SevenNet-l3i5 (machine-learned potential) predicts that the Ti-Cr compound Ti3Cr2 (#139) has a lowest optical phonon frequency at Γ (imaginary shown as negative) of 61.84 cm-1.
HSE gives VO (vanadium oxide) (#129) a near-Fermi-level density of states (DOS, window half-width ≈ 0.2 eV) of 0.399 states/eV per atom and an avg. Fermi velocity v_F of 6.590 10⁵ m/s.